DFT results

We ran ωB97X-D3(BJ) on the product complex of the gas-phase silylation Ta(CH3O)5 + SiH4 → Ta(CH3O)4(SiH3) + CH3OH (singlet) and found that its Ta-O distance (bond that the reaction breaks) is 2.36 Å, its Ta-O Mayer bond order (bond that the reaction breaks) is 0.30, its H-Si distance (bond that the reaction breaks) is 2.58 Å, its H-Si Mayer bond order (bond that the reaction breaks) is 0.03, its Ta-Si distance (bond that the reaction forms) is 2.70 Å and its Ta-Si Mayer bond order (bond that the reaction forms) is 0.87.